Computed values

Q: What does RPBE give for a (001) film of TaB (t ≈ 8 Å, outermost Ta atoms replaced with Mo)?
A: The DOS within ~0.2 eV of E_F is 0.525 states/eV per atom.

Q: What does PBEsol give for the (11-20) facet of TaHfC2 in R-3m, #166 (8.0 Å thin film)?
A: The DOS within ~0.2 eV of E_F is 0.280 states/eV per atom.

Task: estimate the LDA result for the (100) surface of D023 ZrAl3 in I4/mmm (6.0 Å film).
Answer: DOS within ~0.2 eV of E_F 0.724 states/eV per atom

Task: estimate the PBEsol result for PdAu in P4/nmm (remark: doubtful).
Answer: DOS within ~0.2 eV of E_F 0.839 states/eV per atom

Q: What does LDA (VWN) give for a (001) film of TaSi2 (thickness ≈ 9 Å)?
A: The DOS within ~0.2 eV of E_F is 0.803 states/eV per atom.

Q: What does PBEsol give for the (100) surface of IrCu5 in C2/m (18.8 Å film)?
A: The DOS within ~0.2 eV of E_F is 0.552 states/eV per atom.

Q: What does rev-vdW-DF2 give for a (001) film of NbTa2Ge6 (approximately 14 Å in thickness, {0001}-oriented in the parent hexagonal frame, hafnium in place of the outermost tantalum)?
A: The DOS within ~0.2 eV of E_F is 0.536 states/eV per atom.

Q: What does PBE give for the (001) facet of Ta2ZrC3 in Immm, #71 (14.5 Å thin film)?
A: The DOS within ~0.2 eV of E_F is 0.287 states/eV per atom.

Q: What does PBEsol give for a (010) film of CoTe2 (t ≈ 9 Å, outermost Te atoms replaced with Se)?
A: The DOS within ~0.2 eV of E_F is 0.819 states/eV per atom.

Q: What does PBEsol give for Os2BeSi in Fm-3m, #225?
A: The DOS within ~0.2 eV of E_F is 0.515 states/eV per atom and the average v_F is 7.855 10⁵ m/s.

Q: What does PBEsol give for a (010) film of NbMn (about 11 Å thick ({110} on the underlying cubic axes))?
A: The DOS within ~0.2 eV of E_F is 1.096 states/eV per atom, the spin polarization near E_F is 14.87 % and the maximum atom-resolved spin moment is 1.553 μ_B.

Q: What does PBE give for the (110) facet of TiHfN2 in P4/mmm, #123 (8.7 Å thin film)?
A: The DOS within ~0.2 eV of E_F is 0.466 states/eV per atom.

Task: estimate the PBE result for a (001) film of Ta2HfC3 (roughly 10 Å in thickness, a {110} face of the cubic parent, outermost tantalum substituted with niobium).
Answer: DOS within ~0.2 eV of E_F 0.359 states/eV per atom

Task: estimate the r2SCAN result for the (110) facet of Fe2BaS3 in Cmcm, #63 (6.8 Å thin film) (remark: doubtful).
Answer: DOS within ~0.2 eV of E_F 0.571 states/eV per atom

Q: What does PBE give for the (010) surface of PtNiSi2 in Pmc21 (5.7 Å film)?
A: The DOS within ~0.2 eV of E_F is 0.587 states/eV per atom.

Task: estimate the PBEsol result for L21 AlCu2Zr.
Answer: DOS within ~0.2 eV of E_F 0.310 states/eV per atom and average v_F 7.214 10⁵ m/s

Q: What does r2SCAN give for the (101) facet of ZnNa2 in I4/mcm, #140 (11.2 Å thin film)?
A: The DOS within ~0.2 eV of E_F is 0.473 states/eV per atom.

Task: estimate the r²SCAN+D3(BJ) result for a sheet of 3R-NbS2 (thickness of 3 layers).
Answer: DOS within ~0.2 eV of E_F 0.921 states/eV per atom

Q: What does PBE give for the (001) facet of Ag2Li in P2/m, #10 (20.2 Å thin film)?
A: The DOS within ~0.2 eV of E_F is 0.298 states/eV per atom.

Q: What does PBEsol give for the (010) facet of FeB-type NiY (8.1 Å thin film)?
A: The DOS within ~0.2 eV of E_F is 0.746 states/eV per atom.

Task: estimate the LDA result for the (100) facet of PbAu2Ca2 in P4/mbm, #127 (11.7 Å thin film) (remark: doubtful).
Answer: DOS within ~0.2 eV of E_F 0.493 states/eV per atom

Task: estimate the LDA result for the (110) facet of MoTiSi4 in F222, #22 (4.0 Å thin film).
Answer: DOS within ~0.2 eV of E_F 0.630 states/eV per atom

Q: What does PBE+D3(BJ) give for a sheet of VTeSe in P3m1, #156 (1L nanosheet) (remark: doubtful)?
A: The DOS within ~0.2 eV of E_F is 0.484 states/eV per atom and the spin polarization near E_F is -11.49 %.

Task: estimate the PBE result for the (11-20) facet of Ta2CAl in R-3m, #166 (6.2 Å thin film).
Answer: DOS within ~0.2 eV of E_F 0.506 states/eV per atom